WMoSi4 in P2 (-1.6% biaxial strain in the (001) plane) was studied in PET-OMAD-S (machine-learned potential), where its strain energy per atom equals 10.08 meV/atom and its mean in-plane stress σ∥ (positive = tensile) equals -7.801 GPa.
rock-salt indium nitride (uniaxially strained by +1.6% along [001]) was studied in GFN1-xTB (tight binding), where its strain energy per atom equals 3.317 meV/atom and its applied uniaxial stress (σ > 0 for tension) equals 4.159 GPa.
Within GGA-PBE, a two-dimensional crystal of gallium selenide (-1.5% in-plane uniaxial strain perpendicular to the shortest lattice vector) is found to have a strain energy per atom of 1.487 meV/atom and an in-plane uniaxial stress (+ tensile, − compressive) of -1.017 N/m.
Within rigid-ion Morse (force field), antifluorite lithium oxide (+1.2% (110) biaxial strain) is found to have a strain energy per atom of 1.601 meV/atom and a mean in-plane stress σ∥ (positive = tensile) of 2.566 GPa.